Computed values

* monoclinic SnGeTe₂ in Pm, point defect Al_Ge (site 2 of 2), 1 in 8: r2SCAN+rVV10+SOC (remark: doubtful: it includes the strain energy of another functional's geometry) substitutional energy -0.22 eV
* TaAl in I41/amd, (100) surface, 9.8 Å film: HSE03 calculated bandgap 0.00 eV [experiment: bulk TaAl (phase not stated): band gap = 0 eV (metallic, no gap)]
* trigonal Ti₂V₄W₃ in P3̄m1, (101̄1) face, 10.2 Å film: MACE-MPA-0 (machine-learned potential) specific surface energy 2.61 J m-2
* Rh2Ni3, (0001) film, about 10 Å thick ({111} on the underlying cubic axes), with Pt for the outermost Ni: r2SCAN meta-GGA electronic density of states near the Fermi level (within about 0.2 eV) 1.148 states/eV per atom
* tetragonal FeF₃ in I4₁/amd, point defect Pb_Fe, 1 in 8: r2SCAN meta-GGA cell spin magnetic moment 4 μ_B, largest on-site spin moment 4.166 μ_B
* tetragonal BaSr₃S₄ in P4/mmm, (110) face, 15.2 Å film: BEEF-vdW (remark: doubtful: it includes the strain energy of another functional's geometry) specific surface energy 0.41 J m-2
* tetragonal Zn₄SeS₂Te in I4̄: HSE06 hybrid DFT E_form -0.81 eV/atom
* MgHgI2 in R-3m, (11-20) surface, 6.1 Å film: r2SCAN meta-GGA specific surface energy 0.14 J m-2
* La2Sb in I4/mmm, (100) surface, 6.9 Å film: DFT (PBEsol) specific surface energy 0.93 J m-2
* cubic MgZrPdIn in F4̄3m: SOGGA electronic density of states near the Fermi level (within about 0.4 eV) 0.411 states/eV per atom
* Cd2SeTe in Cm, Bi substituting for Se (site 4 of 4), 1 in 8: TM calculated ε(lowest unoccupied) − ε(highest occupied) 0.000 eV
* monoclinic Hf₃ZnGa₃ in C2/m: WC electronic density of states near the Fermi level (within about 0.4 eV) 0.502 states/eV per atom
* cubic CaCu₇O₁₂ in Im3̄, neutral point defect Hᵢ, 40-atom cell, from the pure elements: DFT (PBEsol) defect formation enthalpy ΔH_f -1.13 eV
* CaPtGa in P-6m2, (11-20) surface, 8.6 Å film: r2SCAN meta-GGA specific surface energy 1.06 J m-2
* LaNiCuSi₂, (100) film, about 8 Å thick (on the ordered crystal's own axes), with Au for the outermost Cu: r2SCAN meta-GGA workfunction 3.94 eV
* trigonal Ru₅Rh₃Co₄ in P3m1: DFT (PBEsol) bulk elastic modulus 287 GPa
* 1T-PtSe₂ in P3̄m1, point defect Lu_Pt, 1 in 9: OFR2 electronic density of states near the Fermi level (within about 0.4 eV) 0.235 states/eV per atom
* cubic TiMo₂Al in F4̄3m: PET-OMat-S (machine-learned potential) G_H 46.60 GPa, VRH-averaged elastic modulus E 128.3 GPa, elastic stiffness coefficient c11 199.2 GPa, elastic stiffness coefficient c12 161.4 GPa, elastic stiffness coefficient c44 83.86 GPa, ν_VRH 0.377
* Ca4Ag4Te4ICl3 in Cm: rev-vdW-DF2 directional harmonic mean hole mass ⟨1/m_h*⟩⁻¹ 0.511 mₑ
* orthorhombic Hf₂Zr₄CN₅ in Pmmm, neutral point defect C_N (site 2 of 3), 48-atom cell, from the pure elements: r2SCAN+SOC defect formation enthalpy ΔH_f 1.44 eV
* hexagonal Nb₄Co₃ in P6/mmm: DFT (PBEsol) electronic density of states near the Fermi level (within about 0.4 eV) 1.086 states/eV per atom
* W2Mo3Se10 in Cm, sheet, 2 layers: DFT-LDA (remark: doubtful) conduction band minimum below the vacuum level 4.08 eV
* CrPd2Au in P4/mmm: optB86b-vdW electronic density of states near the Fermi level (within about 0.4 eV) 0.969 states/eV per atom, degree of spin polarisation around E_F 69.09 %, largest on-site spin moment 3.256 μ_B
* Al6PAsSb4 in P1, neutral P interstitial, 48-atom cell: DFT-LDA cell spin magnetic moment 0.979 μ_B, largest on-site spin moment 0.223 μ_B
* tetragonal Zr₅Ni₄Al in P4/m: r2SCAN+rVV10 electronic density of states near the Fermi level (within about 0.4 eV) 0.712 states/eV per atom
* rhombohedral Sc₄AgZn₂In in R3̄m, point defect Al_Zn, 1 in 8: DFT-LDA electronic density of states near the Fermi level (within about 0.4 eV) 0.890 states/eV per atom
* CsRbMn2Br6 in P-6m2: DFT (PBEsol) (remark: not the ground state) bulk elastic modulus 15 GPa
* tetragonal FrLiPo in P4/nmm: optB86b-vdW average electron effective mass 0.14 mₑ
* rhombohedral Sr₂ScBiO₆ in R3̄, (112̄0) face, 11.6 Å film: r2SCAN meta-GGA ionization potential (IP) 6.19 eV
* hexagonal HfZrN₂ in P6̄m2: HSE06 hybrid DFT electronic density of states near the Fermi level (within about 0.4 eV) 0.206 states/eV per atom, G_H 170.3 GPa, VRH-averaged elastic modulus E 423.2 GPa, elastic stiffness coefficient c11 545.6 GPa, elastic stiffness coefficient c12 155.0 GPa, elastic stiffness coefficient c13 117.5 GPa
* tetragonal Hf₄CuZn₃ in P4/mmm, (110) face, 4.6 Å film: DFT (PBEsol) workfunction 4.06 eV
* monoclinic NaHgSe in C2/m: r2SCAN+D3(BJ) calculated widest DOS gap near the Fermi level E_F 1.677 eV, calculated ε(lowest unoccupied) − ε(highest occupied) 1.677 eV